Q: What does LDA give for monoclinic MnCoNi2Te8 [C2/m] (remark: not the ground state; doubtful: it includes the strain energy of another functional's geometry)?
A: The energy of mixing from CoNiTe4 and MnNiTe4 in the P2/m structure is 5.089 meV/atom.